TiMo3S4Te4 [P3m1], -1% uniaxial strain along [11-20] | r²SCAN | mean density of states in a window of roughly ±0.4 eV centred on EF 0.317 states/eV per atom
Mg2HgO3 [P4/nmm, tetragonal] | TASK | mean density of states in a window of roughly ±0.4 eV centred on EF 0.057 states/eV per atom
Mo2C [P-3m1, trigonal] | HSE06 | mean density of states in a window of roughly ±0.4 eV centred on EF 0.432 states/eV per atom
FePtNi10 [C2/m], -0.8% uniaxial strain along [010] | r²SCAN | mean density of states in a window of roughly ±0.4 eV centred on EF 0.949 states/eV per atom | spin polarisation of the electronic states near the Fermi level -69.74 % | highest spin magnetic moment among all atomic sites 3.245 μ_B | ΔE vs. the undeformed cell 0.365 meV atom⁻¹ | uniaxial stress (tension positive) -1.341 GPa
WNbRuNi [P-1, triclinic] | HSE06 (remark: doubtful: the average over energy may be far from the value at the Fermi level itself, and can even change the other way) | mean density of states in a window of roughly ±0.4 eV centred on EF 0.577 states/eV per atom
Ru2N [Pnnm, orthorhombic] | OFR2 | mean density of states in a window of roughly ±0.4 eV centred on EF 0.863 states/eV per atom
La6N4SO [C2/m, monoclinic] | PBEsol | mean density of states in a window of roughly ±0.4 eV centred on EF 0.255 states/eV per atom
La3AlC [Pm-3m, cubic] | OFR2 | mean density of states in a window of roughly ±0.4 eV centred on EF 0.780 states/eV per atom
SrCu3S2O2 [Amm2, orthorhombic] | TM | mean density of states in a window of roughly ±0.4 eV centred on EF 0.334 states/eV per atom
MgIn2Ru3Ir3Sn3 [Imm2, orthorhombic] | r²SCAN | mean density of states in a window of roughly ±0.4 eV centred on EF 0.274 states/eV per atom | maximum phonon frequency at Γ (simulation cell) 284.9 cm^-1 | ΔH_mix relative to MgRuIrSn (F-43m) and InRuIrSn (F-43m) -26.14 meV atom⁻¹
V3Zn6Al2Ga [C2/m, monoclinic], -2.25% (001) biaxial strain | PBEsol | mean density of states in a window of roughly ±0.4 eV centred on EF 0.380 states/eV per atom | ΔE vs. the undeformed cell 13.61 meV atom⁻¹ | avg. in-plane stress (+ = tension) -7.588 GPa
SiSe2 [Pa-3, cubic] | HSE06 | mean density of states in a window of roughly ±0.4 eV centred on EF 0.257 states/eV per atom
CuAgIn4Sn4 [Amm2, orthorhombic] | r²SCAN (remark: doubtful: it relaxed to a cell whose proportions differ from the given one's by over 8%) | mean density of states in a window of roughly ±0.4 eV centred on EF 0.427 states/eV per atom | maximum phonon frequency at Γ (simulation cell) 134.4 cm^-1 | ΔH_mix relative to AgIn2Sn2 (Fmm2) and CuIn2Sn2 (Fmm2) 6.950 meV atom⁻¹
Cr2SnGe3 [Amm2, orthorhombic] | PBEsol (remark: doubtful: it relaxed to a cell whose proportions differ from the given one's by over 8%) | mean density of states in a window of roughly ±0.4 eV centred on EF 0.441 states/eV per atom | arithmetic mean of the Voigt and Reuss shear moduli 95.14 GPa | VRH Young's modulus 233.2 GPa | maximum phonon frequency at Γ (simulation cell) 281.6 cm^-1 | ΔH_mix relative to CrSn2 (I4/mmm) and CrGe2 (I4/mmm) 53.03 meV atom⁻¹ | Poisson's ratio (Hill) 0.226
ZrSi [Cmcm, orthorhombic] | MS-B86bl | mean density of states in a window of roughly ±0.4 eV centred on EF 0.404 states/eV per atom
TaNbV3 [Cm, monoclinic] | r²SCAN | mean density of states in a window of roughly ±0.4 eV centred on EF 1.422 states/eV per atom | maximum phonon frequency at Γ (simulation cell) 226.8 cm^-1 | ΔH_mix relative to TaNb4 (I4/m) and TaV4 (I4/m) 32.99 meV atom⁻¹